{"compound": "MeSO3H adsorbed on α-cristobalite SiO2(101) with 4.9 single silanols per nm²", "system": "not dissociated, surface concentration 0.61E14 cm-2", "method": "rev-vdW-DF2//r2SCAN+rVV10", "remark": "the same calculation in r2SCAN+rVV10 missed its lab check", "binding energy to the surface (negative if bound) [eV]": -0.92}
{"compound": "PH3/β-Si3N4(0001) with 6.0 OH and 6.0 NH per nm²", "system": "not dissociated, surface concentration 0.67E14 cm-2", "method": "rev-vdW-DF2//r2SCAN+rVV10", "remark": "not checked against measurements; the surface is metastable, as it has a lower form", "binding energy to the surface (negative if bound) [eV]": -0.28}
{"compound": "N/GaN(0001) (top Ga atoms 3/4 NH2, 1/4 NH3)", "system": "surface coverage 0.95 /nm²", "method": "HSE06-D3//r2SCAN+rVV10", "remark": "not checked against measurements; the slab has an unscreened polarization field; at best metastable, as a reacted form is lower in r2SCAN+rVV10", "binding energy to the surface (negative if bound) [eV]": -0.08, "energy of adsorption from half an isolated N2 molecule [eV]": 4.83}
{"compound": "SiH2(NEt2)2 adsorbed on a free monolayer of MoS2", "system": "not dissociated, surface concentration 0.72E14 cm-2", "method": "HSE06-D3//r2SCAN+rVV10", "remark": "not checked against measurements", "binding energy to the surface (negative if bound) [eV]": -0.97}
{"compound": "MeSH adsorbed on bare Si(100), with buckled dimers (p(2×2))", "system": "not dissociated, surface concentration 0.85E14 cm-2", "method": "rev-vdW-DF2//r2SCAN+rVV10", "remark": "the same calculation in r2SCAN+rVV10 missed its lab check; at best metastable, as a reacted form is lower in r2SCAN+rVV10", "binding energy to the surface (negative if bound) [eV]": -1.21}
{"compound": "Ru(C6H6)(chd) adsorbed on Ru(10-15) precovered with 11.8 H per nm²", "system": "1.69 nm² cell, chd: 1,3-cyclohexadiene", "method": "RPBE//rev-vdW-DF2", "remark": "the same calculation in rev-vdW-DF2 missed its lab check on clean surfaces", "ΔE_ads (negative for stable adsorption) [eV]": 0.40}
{"compound": "CoCp2 adsorbed on fluorinated monoclinic HfO2(-111), with 18.3 F per nm²", "system": "not dissociated, surface concentration 0.76E14 cm-2", "method": "RPBE-D3//r2SCAN+rVV10", "remark": "not checked against measurements; the surface is metastable, as it has a lower form; a bond of the surface opens", "binding energy to the surface (negative if bound) [eV]": -1.13}
{"compound": "Cr(CO)6/α-Al2O3(0001) (clean surface)", "system": "not dissociated, surface concentration 0.73E14 cm-2", "method": "ωB97M-V//r2SCAN+rVV10", "remark": "not checked against measurements", "binding energy to the surface (negative if bound) [eV]": -1.28}
{"compound": "MoCl5 adsorbed on Mo(110) precovered with 10.7 O per nm²", "system": "1.12 nm² cell", "method": "RPBE//rev-vdW-DF2", "remark": "the same calculation in rev-vdW-DF2 missed its lab check on clean surfaces; the layer rearranges into a higher form than its reference, and a lower one may exist; it may split as it lands; the layer has a lower arrangement that the search missed", "ΔE_ads (negative for stable adsorption) [eV]": -0.34}
{"compound": "HCOOH adsorbed on Rh(111) precovered with 6.0 CO per nm²", "system": "1.01 nm² cell", "method": "optB88-vdW//rev-vdW-DF2", "remark": "the same calculation in rev-vdW-DF2 missed its lab check on clean surfaces", "ΔE_ads (negative for stable adsorption) [eV]": -1.06}
{"compound": "NH3 on bare, buckled-dimer Si0.5Ge0.5(100) with p(2×2) periodicity", "system": "not dissociated, surface concentration 0.82E14 cm-2", "method": "RPBE-D3//r2SCAN+rVV10", "remark": "the same calculation in r2SCAN+rVV10 missed its lab check; one random arrangement of the alloy", "binding energy to the surface (negative if bound) [eV]": -1.21}
{"compound": "distorted cubic TaN(100), bare, with adsorbed TaF5", "system": "not dissociated, surface concentration 0.65E14 cm-2", "method": "rev-vdW-DF2", "remark": "the same calculation in r2SCAN+rVV10 missed its lab check; distant slab atoms move, so it may depend on the cell's size; the thin slab distorts; counts from the monomer, though the vapour can be largely dimers; the surface is metastable, as it has a lower form", "binding energy to the surface (negative if bound) [eV]": -3.40}
{"compound": "clean Cu2O(111) with adsorbed CF2", "system": "not dissociated, surface concentration 0.81E14 cm-2", "method": "ωB97M-V//r2SCAN+rVV10", "remark": "not checked against measurements; at best metastable, as a reacted form is lower in r2SCAN+rVV10", "binding energy to the surface (negative if bound) [eV]": -1.32}